Computed values

Y2InSn (space group Amm2) by r2SCAN => minimum In–Sn interatomic distance 2.93 Å, minimum Y–In interatomic distance 3.13 Å, minimum Y–Sn interatomic distance 3.16 Å
Li2SrCl4 (space group I-42d) by r2SCAN => minimum Li–Cl interatomic distance 2.38 Å, minimum Sr–Cl interatomic distance 2.89 Å
Ag3VS4 (space group Pmn2_1) by r2SCAN => minimum V–S interatomic distance 2.15 Å, minimum Ag–S interatomic distance 2.50 Å
Zr2ZnN (space group P6_3/mmc) by r2SCAN => minimum Zr–N interatomic distance 2.26 Å, minimum Zr–Zn interatomic distance 2.95 Å
C28H26N2O4Ti (space group C2) by r2SCAN+rVV10 => minimum H–C interatomic distance 1.08 Å, minimum C–O interatomic distance 1.19 Å, minimum N–C interatomic distance 1.19 Å, shortest C–C distance 1.38 Å, minimum N–Ti interatomic distance 2.00 Å
Ca3CuZn8 (space group R3m) by r2SCAN => shortest Zn–Zn distance 2.61 Å, minimum Cu–Zn interatomic distance 2.81 Å, minimum Ca–Zn interatomic distance 3.02 Å
Ba2Pd6AlSn (space group C2/m) by r2SCAN => minimum Pd–Al interatomic distance 2.51 Å, minimum Pd–Sn interatomic distance 2.65 Å, minimum Ba–Pd interatomic distance 3.27 Å
MgAuZn2 (space group I-4m2) by r2SCAN => minimum Au–Zn interatomic distance 2.79 Å, minimum Mg–Au interatomic distance 2.79 Å, minimum Mg–Zn interatomic distance 2.79 Å
Cs3TiS3 (space group P2_1/c) by r2SCAN+rVV10 => minimum Ti–S interatomic distance 2.31 Å, minimum Cs–S interatomic distance 3.34 Å
Ca2RhPt3Ge4 (space group P-4m2) by r2SCAN => minimum Pt–Ge interatomic distance 2.47 Å, minimum Rh–Ge interatomic distance 2.50 Å, minimum Ca–Pt interatomic distance 3.19 Å
Na2RaCl4 (space group Cmcm) by r2SCAN+rVV10 => minimum Na–Cl interatomic distance 2.67 Å, minimum Ra–Cl interatomic distance 3.14 Å
CaMg2Br6 (space group C2/m) by r2SCAN+rVV10 => minimum Mg–Br interatomic distance 2.66 Å, minimum Ca–Br interatomic distance 2.85 Å
LaNiRhP2 (space group P4/nmm) by r2SCAN => minimum Rh–P interatomic distance 2.34 Å, minimum Ni–P interatomic distance 2.39 Å, minimum La–Ni interatomic distance 3.11 Å
K4La3YS8 (space group R-3m) by r2SCAN+rVV10 => minimum Y–S interatomic distance 2.80 Å, minimum La–S interatomic distance 2.89 Å, minimum K–S interatomic distance 3.19 Å
La6AmO12 (space group R-3) by r2SCAN => minimum Am–O interatomic distance 2.09 Å, minimum La–O interatomic distance 2.35 Å
V2CrPd8 (space group C2/m) by r2SCAN => minimum V–Pd interatomic distance 2.64 Å, minimum Cr–Pd interatomic distance 2.70 Å